Simulation summary

r2SCAN meta-GGA gives Au₈Pd₂Y (C2/m, #12) an EFG Vzz (Y) of 1.24 ×10²¹ V/m², a ηQ(Y) of 0.57, an EFG Vzz (Pd) of 0.64 ×10²¹ V/m², a ηQ(Pd) of 0.62, a magnitude of CQ(Pd) of 10.2 MHz and a highest zero-field quadrupole resonance frequency of the Pd nuclei of 2.86 MHz.
r2SCAN+rVV10 gives Bi₂SnY₆Te₃ (C2/m, #12) an EFG Vzz (Sn) of 1.43 ×10²¹ V/m², a ηQ(Sn) of 0.01, an EFG Vzz (Bi) of 3.88 ×10²¹ V/m², a ηQ(Bi) of 0.09, a magnitude of CQ(Bi) of 39.6 MHz and a highest zero-field quadrupole resonance frequency of the Bi nuclei of 6.60 MHz.
r2SCAN+U predicts that NaPbMnO4 (Imma) has an EFG Vzz (Na) of 0.56 ×10²¹ V/m², a ηQ(Na) of 0.46, a magnitude of CQ(Na) of 1.40 MHz, a highest zero-field quadrupole resonance frequency of the Na nuclei of 0.727 MHz, an EFG Vzz (Pb) of 27.4 ×10²¹ V/m² and a ηQ(Pb) of 0.96.
r2SCAN meta-GGA predicts that SnGa₂Nb₅ (Fmmm, #69) has an EFG Vzz (Sn) of 8.24 ×10²¹ V/m² and a ηQ(Sn) of 0.01.
r2SCAN meta-GGA predicts that Ni₄YCaP₄ (P4/mmm, #123) has an EFG Vzz (Ca) of -0.55 ×10²¹ V/m², a ηQ(Ca) of 0.00, a magnitude of CQ(Ca) of 0.547 MHz, a highest zero-field quadrupole resonance frequency of the Ca nuclei of 0.117 MHz, an EFG Vzz (Y) of -1.69 ×10²¹ V/m² and a ηQ(Y) of 0.00.
r2SCAN+rVV10 gives KRbSiTe₂S (C2/m, #12) an EFG Vzz (Rb) of -2.92 ×10²¹ V/m², a ηQ(Rb) of 1, a magnitude of CQ(Rb) of 9.43 MHz, a highest zero-field quadrupole resonance frequency of the Rb nuclei of 5.44 MHz, an EFG Vzz (K) of -1.03 ×10²¹ V/m² and a ηQ(K) of 0.91.
r2SCAN+rVV10 gives NH₉P₂O₈ (P2₁/c, #14) an EFG Vzz (N) of -0.89 ×10²¹ V/m², a ηQ(N) of 0.86, a magnitude of CQ(N) of 0.438 MHz and a highest zero-field quadrupole resonance frequency of the N nuclei of 0.423 MHz.
r2SCAN+U predicts that ZnMg₆CuO₈ (P4/mmm, #123) has an EFG Vzz (Cu) of 27.1 ×10²¹ V/m², a ηQ(Cu) of 0.10, a magnitude of CQ(Cu) of 144 MHz, a highest zero-field quadrupole resonance frequency of the Cu nuclei of 72.1 MHz, an EFG Vzz (Zn) of -1.00 ×10²¹ V/m² and a ηQ(Zn) of 0.30.
r2SCAN meta-GGA gives Ga₂Pd₂CaBa (P-3m1, #164) an EFG Vzz (Ga) of 11.9 ×10²¹ V/m², a ηQ(Ga) of 0.00, a magnitude of CQ(Ga) of 49.3 MHz and a highest zero-field quadrupole resonance frequency of the Ga nuclei of 24.6 MHz.
r2SCAN+rVV10 predicts that SnMgSb (P2₁/m, #11) has an EFG Vzz (Mg) of 1.47 ×10²¹ V/m², a ηQ(Mg) of 0.25, a magnitude of CQ(Mg) of 7.09 MHz, a highest zero-field quadrupole resonance frequency of the Mg nuclei of 2.10 MHz, an EFG Vzz (Sn) of -2.05 ×10²¹ V/m² and a ηQ(Sn) of 0.52.
r2SCAN+rVV10 gives kawazulite (Bi₂Te₂Se) an EFG Vzz (Bi) of 1.09 ×10²¹ V/m², a ηQ(Bi) of 0.00, a magnitude of CQ(Bi) of 11.1 MHz, a highest zero-field quadrupole resonance frequency of the Bi nuclei of 1.85 MHz, an EFG Vzz (Te) of -2.21 ×10²¹ V/m² and a ηQ(Te) of 0.00.
r2SCAN meta-GGA predicts that Ti2FeRh2CuAl2 (P-4m2) has an EFG Vzz (Cu) of -0.10 ×10²¹ V/m², a ηQ(Cu) of 0.00, a magnitude of CQ(Cu) of 0.548 MHz, a highest zero-field quadrupole resonance frequency of the Cu nuclei of 0.274 MHz, an EFG Vzz (Al) of -0.47 ×10²¹ V/m² and a ηQ(Al) of 0.99.
r2SCAN meta-GGA gives cubic potassium fluorosilicate an EFG Vzz (K) of 0.00 ×10²¹ V/m², an EFG Vzz (Si) of 0.00 ×10²¹ V/m², an EFG Vzz (F) of 10.6 ×10²¹ V/m² and a ηQ(F) of 0.00.
r2SCAN+rVV10 predicts that C₁₂H₁₀Cl₂N₄Zn (C2/c, #15) has an EFG Vzz (Zn) of 2.67 ×10²¹ V/m², a ηQ(Zn) of 0.55, a magnitude of CQ(Zn) of 7.87 MHz, a highest zero-field quadrupole resonance frequency of the Zn nuclei of 2.24 MHz, an EFG Vzz (Cl) of 10.3 ×10²¹ V/m² and a ηQ(Cl) of 0.11.
r2SCAN+rVV10 gives Pb₃Ag₂Se₄ (C2/m, #12) an EFG Vzz (Ag) of 3.51 ×10²¹ V/m² and a ηQ(Ag) of 0.37.
r2SCAN+rVV10 gives Cs₄PoSe (P4/mmm, #123) an EFG Vzz (Cs) of 2.92 ×10²¹ V/m², a ηQ(Cs) of 0.62, a magnitude of CQ(Cs) of 0.242 MHz, a highest zero-field quadrupole resonance frequency of the Cs nuclei of 0.050 MHz, an EFG Vzz (Po) of 4.08 ×10²¹ V/m² and a ηQ(Po) of 0.00.
r2SCAN meta-GGA gives ZnPa₂Si₃ (P-6m2, #187) an EFG Vzz (Zn) of -0.94 ×10²¹ V/m², a ηQ(Zn) of 0.00, a magnitude of CQ(Zn) of 2.78 MHz and a highest zero-field quadrupole resonance frequency of the Zn nuclei of 0.833 MHz.
r2SCAN meta-GGA predicts that AgIn3 (Pm-3m) has an EFG Vzz (Ag) of -0.99 ×10²¹ V/m² and a ηQ(Ag) of 0.00.
r2SCAN meta-GGA gives K2TiTeO6 (R3) an EFG Vzz (Ti) of 1.00 ×10²¹ V/m², a ηQ(Ti) of 0.00, a magnitude of CQ(Ti) of 5.94 MHz, a highest zero-field quadrupole resonance frequency of the Ti nuclei of 1.27 MHz, an EFG Vzz (Te) of -0.47 ×10²¹ V/m² and a ηQ(Te) of 0.00.
r2SCAN meta-GGA gives TiMgSc₂C (P4/mmm, #123) an EFG Vzz (C) of -1.07 ×10²¹ V/m² and a ηQ(C) of 0.04.
r2SCAN meta-GGA gives Na3Hg2RhO6 (C2/m) an EFG Vzz (Rh) of 7.61 ×10²¹ V/m² and a ηQ(Rh) of 0.08.
r2SCAN meta-GGA predicts that Sm3SbO3 (C2/m) has an EFG Vzz (Sb) of 3.72 ×10²¹ V/m², a ηQ(Sb) of 0.55, a magnitude of CQ(Sb) of 48.9 MHz and a highest zero-field quadrupole resonance frequency of the Sb nuclei of 13.9 MHz.
r2SCAN meta-GGA gives Ir₃CaGe₂ (P6/mmm, #191) an EFG Vzz (Ca) of 0.42 ×10²¹ V/m², a ηQ(Ca) of 0.00, a magnitude of CQ(Ca) of 0.415 MHz, a highest zero-field quadrupole resonance frequency of the Ca nuclei of 0.089 MHz, an EFG Vzz (Ge) of -8.44 ×10²¹ V/m² and a ηQ(Ge) of 0.00.
r2SCAN+rVV10 gives yttrium monotelluride (P-6m2, #187) an EFG Vzz (Y) of -2.08 ×10²¹ V/m², a ηQ(Y) of 0.00, an EFG Vzz (Te) of 5.12 ×10²¹ V/m² and a ηQ(Te) of 0.00.